Computed values

Formula & Symmetry & Case & Theory & Remark & Surface energy per unit area [J m⁻²] \\
\hline
ScPd2In7 & I4/mmm & (100) surface, 6.8 Å film & DFT-LDA & doubtful: it includes the strain energy of another functional's geometry & 1.06 \\
(010) orthorhombic AlIrLa surface & Pnma & t_film = 6.4 Å & DFT (PBEsol) & - & 1.34 \\
cubic PuSb (plutonium monoantimonide) & Fm-3m & (001) surface, t_film = 12.3 Å & HSE12 & doubtful: it includes the strain energy of another functional's geometry & -0.77 \\
(110) half-Heusler AsIrTi surface & - & t_film = 4.2 Å & DFT (PBEsol) & - & 1.92 \\
(100) orthorhombic Al₂PdTi₃ surface & Cmmm & t_film = 5.7 Å & DFT (PBEsol) & - & 1.97 \\
(100) tetragonal Ag₂BBaSe₄ surface & I-42m & t_film = 10.2 Å & r2SCAN meta-GGA & - & 0.42 \\
(100) tetragonal Ca₂Pd₃ surface & P4/mbm & t_film = 10.5 Å & r2SCAN meta-GGA & - & 1.03 \\
(010) monoclinic SSc₆Se₅ surface & C2/m & t_film = 11.4 Å & HSE06 hybrid DFT & doubtful: it includes the strain energy of another functional's geometry & 0.78 \\
(11-20) trigonal Al₃As₂InN₂ surface & P3m1 & t_film = 7.3 Å & PET-OMat-S (machine-learned potential) & - & 0.34 \\
Ta3Mo & P21/m & (001) surface, 11.0 Å film & EAM (force field) & - & 2.63 \\
(100) monoclinic C₅Ta₂WZr₂ surface & C2/m & t_film = 4.6 Å & r2SCAN+SOC & doubtful: it includes the strain energy of another functional's geometry & 3.63 \\
(100) orthorhombic Cu₂GeSeTe₂ surface & Imm2 & t_film = 4.2 Å & r2SCAN meta-GGA & - & 0.30 \\